1. Pt2S6V [C2/m, monoclinic]: rVV10 average DOS within approximately ±0.2 eV of the Fermi level 0.467 states/eV per atom, spin polarisation of the electronic states near the Fermi level 91.66 %, largest single-site spin moment (m_max) 1.065 μB
2. WVS3Te [P3m1]: DFT (LDA) average DOS within approximately ±0.2 eV of the Fermi level 0.495 states/eV per atom, spin polarisation of the electronic states near the Fermi level -31.35 %, largest single-site spin moment (m_max) 0.451 μB
3. LaScCu2 [P4/mmm]: hybrid DFT (HSE06) average DOS within approximately ±0.2 eV of the Fermi level 0.653 states/eV per atom, Fermi-surface average of vF 5.382 10⁵ m/s
4. Cu3La2Ni [Pmm2, orthorhombic]: r²SCAN+rVV10 average DOS within approximately ±0.2 eV of the Fermi level 0.686 states/eV per atom
5. In2AlGaSe4 [I-42m]: DFT-PBEsol average DOS within approximately ±0.2 eV of the Fermi level 0.096 states/eV per atom
6. Al2P [P-3m1, trigonal]: DFT-PBEsol average DOS within approximately ±0.2 eV of the Fermi level 0.387 states/eV per atom
7. Ta3MoSiP3 [Amm2]: DFT (r2SCAN) average DOS within approximately ±0.2 eV of the Fermi level 0.234 states/eV per atom
8. epsilon-Ag3Sn [Pmmn], +0.75% uniaxial strain along [010]: DFT-PBEsol average DOS within approximately ±0.2 eV of the Fermi level 0.257 states/eV per atom, strain energy Es 0.322 meV atom⁻¹, uniaxial stress (+ tensile, − compressive) 0.600 GPa